Computed values

With PBEsol, we obtain for Sc2SeP (R-3m) a bulk modulus of 96 GPa.
Calculations on CuSc2InN (P4/mmm) with PBEsol yield a formation enthalpy of -0.78 eV/atom.
Calculations on ordered Mg1.5Zn0.5In (P4/mmm) with LDA yield a calculated bandgap energy of 0.00 eV.
With PBEsol, we obtain for Cu2Sb (P4/nmm) a calculated bandgap energy of 0.00 eV. In experiments on it, the band gap is 0 eV (a metal, no gap).
With HISS, we obtain for Fr2MoOBr5 (I4mm) a directionally averaged hole effective mass (harmonic mean) of 1.298 m0, a Voigt–Reuss–Hill shear modulus of 4.70 GPa, a VRH Young's modulus of 11.91 GPa, a c11 of 13.87 GPa, a c12 of 4.17 GPa and a c13 of 6.53 GPa.
Calculations on Nb5Si (Cmmm) with r2SCAN yield a volume of 17.2 Å3/atom.
With OFR2, we obtain for CdSn2ZnTe4 (C2/m) (remark: doubtful: it includes the strain energy of another functional's geometry) a formation enthalpy of -0.26 eV/atom.
Calculations on Zr3Mn3Co3SiGe2 (Imm2) with r2SCAN (remark: doubtful) yield a me* of 1.46 m0.